Q: What does r2SCAN+rVV10 with HSE06 band edges give for P-4m2 HgCdTe2(001) [zincblende (100)] on P42/mnm TiO2(100)?
A: The valence band offset of the film with respect to the substrate is 2.80 eV and the conduction band offset of the film with respect to the substrate is -0.146 eV.

Task: estimate the r2SCAN+rVV10 with HSE06 band edges result for a film of ZnIn2Se4(100) (I-4) on ZnSe(110) (F-43m).
Answer: valence band offset of the film with respect to the substrate 0.0181 eV and conduction band offset of the film with respect to the substrate -0.507 eV

Task: estimate the r2SCAN+rVV10 with HSE06 band edges result for P63/mmc WS2(0001) on F-43m InP(111)B.
Answer: valence band offset of the film with respect to the substrate 0.678 eV and conduction band offset of the film with respect to the substrate 0.800 eV

Q: What does r2SCAN+rVV10 with HSE06 band edges give for a film of SiS2(110) (Ibam) on KZnF3(100) (Pm-3m), fit 2?
A: The valence band offset of the film with respect to the substrate is 0.188 eV and the conduction band offset of the film with respect to the substrate is -2.31 eV.

Task: estimate the r2SCAN+rVV10 with HSE06 band edges result for a film of GeS(001) (Pnma) on BaHI(001) (P4/nmm).
Answer: valence band offset of the film with respect to the substrate 1.07 eV and conduction band offset of the film with respect to the substrate -0.737 eV

Task: estimate the r2SCAN+rVV10 with HSE06 band edges result for a film of RuP2(001) (Pnnm) on 4H SiC(10-10).
Answer: valence band offset of the film with respect to the substrate 0.915 eV and conduction band offset of the film with respect to the substrate -1.18 eV

Q: What does r2SCAN+rVV10 with HSE06 band edges give for Fm-3m BaO(100) on I-42m Cu2ZnGeSe4(001)?
A: The valence band offset of the film with respect to the substrate is -1.09 eV and the conduction band offset of the film with respect to the substrate is 1.34 eV.

Task: estimate the r2SCAN+rVV10 with HSE06 band edges result for Cmc21 Sr2Nb2O7(010) on Fd-3m Ge(110).
Answer: valence band offset of the film with respect to the substrate -3.97 eV and conduction band offset of the film with respect to the substrate -0.588 eV

Q: What does r2SCAN+rVV10 with HSE06 band edges give for a film of IrP3(100) (Im-3) on BaZrO3(100) (Pm-3m)?
A: The valence band offset of the film with respect to the substrate is 3.61 eV and the conduction band offset of the film with respect to the substrate is -0.373 eV.

Task: estimate the r2SCAN+rVV10 with HSE06 band edges result for I-4 Hg2GeSe4(001) on Fd-3m Co3O4(100).
Answer: valence band offset of the film with respect to the substrate 0.655 eV and conduction band offset of the film with respect to the substrate -1.42 eV

Q: What does r2SCAN+rVV10 with HSE06 band edges give for P4/nmm AcOCl(001) on Cmcm Sr3Sn2O7(100)?
A: The valence band offset of the film with respect to the substrate is -1.80 eV and the conduction band offset of the film with respect to the substrate is -0.242 eV.

Task: estimate the r2SCAN+rVV10 with HSE06 band edges result for a film of WS2(0001) (P6_3/mmc) on Mg3Sb2(10-11) (P-3m1).
Answer: valence band offset of the film with respect to the substrate -1.35 eV and conduction band offset of the film with respect to the substrate -0.366 eV

Q: What does r2SCAN+rVV10 with HSE06 band edges give for a film of PdS(110) (P4_2/m) on HfSiO4(101) (I4_1/amd)?
A: The valence band offset of the film with respect to the substrate is 0.658 eV and the conduction band offset of the film with respect to the substrate is -5.75 eV.

Task: estimate the r2SCAN+rVV10 with HSE06 band edges result for a film of TlBiS2(01-12) (R-3m) on CaS(100) (Fm-3m).
Answer: valence band offset of the film with respect to the substrate 1.23 eV and conduction band offset of the film with respect to the substrate -1.77 eV

Q: What does r2SCAN+rVV10 with HSE06 band edges give for a film of RbYS2(0001) (R-3m) on InP(111)A (F-43m), fit 3?
A: The valence band offset of the film with respect to the substrate is 0.810 eV and the conduction band offset of the film with respect to the substrate is 2.65 eV.

Q: What does r2SCAN+rVV10 with HSE06 band edges give for a film of Ba3Nb2O8(01-12) (R-3m) on SrTiO3(100) (Pm-3m)?
A: The valence band offset of the film with respect to the substrate is -0.369 eV and the conduction band offset of the film with respect to the substrate is 2.49 eV.